Calculated properties

Q: What does collision-limit rate theory on PBE0-D3(BJ)//ωB97X-D3(BJ) give for the gas-phase protolysis TiH2CpCl + H2 → TiH3Cp + HCl (remark: the same calculation in ωB97M-V missed its lab check on rates; no saddle was found, and the real rate may be far lower)?
A: The log10 k∞ at 100 °C (upper limit, k∞ in cm³ molecule⁻¹ s⁻¹) is -36.4, the log10 k∞ at 200 °C (upper limit, k∞ in cm³ molecule⁻¹ s⁻¹) is -30.3, the log10 k∞ at 300 °C (upper limit, k∞ in cm³ molecule⁻¹ s⁻¹) is -26.3 and the log10 k∞ at 400 °C (upper limit, k∞ in cm³ molecule⁻¹ s⁻¹) is -23.5.

Task: estimate the r²SCAN result for dissolved In in ZrB2 [P6/mmm] (rich limits set by the pure elements or spontaneous vacancies, ignoring other compounds) (remark: this method missed its lab check; may not be converged with the cell's size; this route is in doubt).
Answer: activation energy for Zr-vacancy-mediated diffusion at equilibrium under Zr-rich conditions, referenced to the most stable site 10.94 eV and activation energy for Zr-vacancy-mediated diffusion at equilibrium under B-rich conditions, referenced to the most stable site 7.08 eV

Task: estimate the LAK on r2SCAN geometries result for a Zn atom (bonded to 4 O; 2.30 Å from the defect) at interstitial H (charge +1; as a hydroxyl; nearest metals Zn at 2.3 Å, In at 2.4 Å, In at 2.4 Å, In at 2.6 Å and In at 3.7 Å) in amorphous In-Zn-O with In:Zn = 5:1 (remark: such values missed their lab check; a learned potential made the glass).
Answer: ⁶⁷Zn NMR quadrupolar coupling parameter C_Q 26.5 MHz

Task: estimate the B3LYP-D4/C-PCM result for the first-formed intermediate in the aqueous reaction of HF with the SiCN model cluster SiF3-NHCH3 that cleaves the silicon–nitrogen bond (3 further explicit waters, etchant at 1 mol/L, associative path; at this point: adduct).
Answer: r(Si–N_leaving) 1.732 Å

Task: estimate the r2SCAN+rVV10 result for a loss peak (mostly the Si-H stretch of SiH bonded to three Si) in the infrared difference spectrum (after less before, reacting groups only, field normal to the surface, 20 cm-1 line width) of the step Si-H* + Hf(NEt2)4 → Si-Hf(NEt2)3* + HNEt2 on Si(100)-(2×1), with one H on each dimer atom (1.2 nm² cell) (remark: not checked against measurements; the product may have lower forms).
Answer: IR int. loss (normalized per cell, height-matched single line) 52 km/mol

Q: What does r²SCAN give for an In atom (bonded to 6 O; to 5 O without the defect; 2.79 Å from the defect) at interstitial H (charge +1; as a hydroxyl; nearest metals Zn at 2.4 Å, In at 2.8 Å, In at 2.8 Å, In at 2.9 Å and In at 3.2 Å) in amorphous In-Zn-O with In:Zn = 2:1 (remark: not checked against measurements; a learned potential made the glass; without the cell's charged background, about 0.2 eV higher per unit of positive charge; with the core hole its sign may differ)?
A: The initial-state ΔBE(In 1s) vs. the In mean in the defect-free film is 0.24 eV and the ΔEB(In 1s, initial state) with respect to the same site in the defect-free cell is 0.09 eV.

Q: What does PBEsol on HSE06 geometries give for the Ta–Al complex (Ta_Hf–Al_Zr) in ordered Hf0.5Zr0.5O2 [Pc] (polar orthorhombic phase, Hf and Zr in alternate (001) planes, charge +1, spin 1/2, about C1 symmetry, nucleus: Zr with 7 O at 2.04 to 2.30 Å, 3.67 Å from the atom with the most spin) (remark: hardly checked against measurements for such a metal; a lower, rearranged state exists; the isotropic part is numerically unsure by about 3 MHz; the isotropic part lacks core polarization)?
A: The ⁹¹Zr isotropic hyperfine coupling constant is 4.27 MHz.

Task: estimate the r2SCAN+rVV10 result for the etch step *In + *OH + HF(g) → *In-F + H2O(g) (HF turning OH into H2O) on hydroxylated bixbyite In2O3(111), with 3.4 bridging OH per nm² (1.78 nm² cell) (remark: not checked against measurements; includes a rearrangement after desorption).
Answer: E_des of the gaseous product 0.92 eV